HSE06-D3(BJ)//r2SCAN+rVV10 predicts that a neutral Ga atom on Si's site in H-terminated Si(001)-(2×1) (2.36 nm² supercell) (remark: r2SCAN+rVV10 missed its lab check; a state is metallic, and so sensitive to the k-mesh; its electronic state is in doubt) has a segregation energy from the ninth atomic layer to the top atomic layer (negative if favourable) of 0.13 eV, an E_seg from layer 9 to layer 2, negative if favourable of 0.10 eV, an energy to move the atom from the ninth to the third atomic layer in the trough between dimer rows, negative if favourable of -0.14 eV, a segregation energy from the ninth atomic layer to the third atomic layer (under a dimer row), negative if favorable of 0.22 eV, a ΔE_seg, 9th-to-4th-layer under-row site, negative = favorable of 0.14 eV and an E(layer 6) − E(layer 9), negative if favorable of -0.02 eV.
r2SCAN on r2SCAN+rVV10 geometries predicts that a C atom (in C2H6Al; bonded to 3 H and Al; one of 2 alike) of the adsorbed product of the step N-H* + AlMe3 → N-AlMe2* + CH4 on (111) surface of TiN with a full NH overlayer where the next nitrogen layer would lie (1.08 nm⁻² coverage) (remark: an idealized termination; the product may have lower forms) has a C Bader charge (ground state) of -0.65 e and a range of initial-state C 1s core-level shifts among like atoms (max − min) of 0.09 eV.